Computed values

bilayer of GaSe-type GaInS2 (S-In-Ga-S from the bottom) on ZrS2 in AbC AccA stacking, site letters run upward, cations lowercase and anions uppercase, layers constrained to equal in-plane lattice constants by LDA (remark: not checked against measurements) → valence band edge referenced to the upper vacuum level -6.103 eV, conduction band edge E_c relative to the vacuum level on the upper side -5.125 eV
V_O near the nitrided SiO₂/polar-face 4H-SiC interface, 2.3 Å into the amorphous SiO2 from interface 1, the Si face, (0001), of 4H-SiC against nitrided SiO2, total charge 0, reaction: among the atoms of Si-Si + HF, a step that breaks Si-Si and F-H and forms Si-H, Si-H and Si-F by r2SCAN (remark: one path at one site in one model; a more direct path may be much lower; only H's modes are counted, with one too many at the saddle; not checked against measurements) → ZPE(TS) − ZPE(initial state), H isotope -0.063 eV, ZPE correction to E_a,fwd with D in place of H -0.045 eV, ZPVE correction to the reverse reaction barrier with H -0.039 eV, ΔZPE of the reverse barrier with deuterium -0.027 eV, ΔZPE of reaction for H -0.024 eV, ΔE_ZPE (reaction, D) -0.017 eV
single F-for-O substitution in an amorphous InGaZnO₄ model obtained by cooling at 3 K ps⁻¹, original O-site coordination: 1 Zn + 2 In at 1.99, 2.03 and 2.05 Å, respectively by HSE06 (relaxed in HSE06) (remark: a learned potential made the glass; not checked against measurements; one site in one model) → Fermi level, counted upwards from the conduction band minimum, at which the ion takes two electrons and parts into a neutral O vacancy and a distant ion (charge +1) 0.27 eV
the reaction Si2H6* + Cl* → SiH3SiH2* + HCl* on Si-terminated tetragonal WSi2(112) precovered with 8.0 Cl per nm², 1.24 nm² cell by rev-vdW-DF2 (remark: the layer has a lower arrangement that the search missed; the barrier may be too high, as the path starts above the reactants' lowest state; the surface itself rearranges; the layer rearranges into a higher form than its reference, and a lower one may exist; may include a further rebuilding of the surface) → breaking Si-H bond distance at the TS 1.79 Å, TS H···Cl distance (bond formation) 1.59 Å, TS imaginary mode frequency with a frozen slab (absolute value) 723 cm-1, q_Bader(ads) at the TS -0.15 e, zero-point energy contribution to the forward activation barrier -0.08 eV
a-TiSi₂O₆, one HCl molecule, energetically preferred site in one glass model, centered 2.46 Å from the nearest atom of the unperturbed network, closest approach H–O at 1.63 Å by r2SCAN+rVV10 (remark: not checked against measurements; a learned potential made the glass; for the intact gas, which may also react with the glass) → solution energy (relative to the free gas, negative if bound) -0.29 eV, zero-point correction to the dissolution energy 0.07 eV
aluminum nitride (AlN) (#186), ordered alloy with boron at a site fraction x = 1/4 on the aluminum sublattice, wurtzite structure, neutral Al₃BN₄ supercell, space group Cm, B occupying complete (0001) planes, sheared on (101̄0) along [1̄21̄0], all other stress components relaxed by HSE06 on r2SCAN geometries (remark: the cell distorts with no load, and only one orientation of that was followed; B has broken a bond, so the cell is no longer wurtzite; on a coarse k-mesh that may miss the band edges) → E_g at the highest stress reached in r2SCAN (highest filled to lowest empty state, 0 if the impurity supplies carriers) 2.46 eV
initially bare wurtzite ZnO(10-10), after adsorbing 6.0 H per nm², 1.34 nm² cell by RPBE//r2SCAN+rVV10 → E_vac(modified) − E_vac(unmodified), each relative to the potential deep in the slab 0.43 eV
clean diamond(001)-2×1, neutral Si atom on C's site, 1.01 nm² cell by r2SCAN+rVV10 (remark: its electronic state is in doubt) → Bader charge of the Si atom (in the third atomic layer (between the dimer rows)) 3.04 e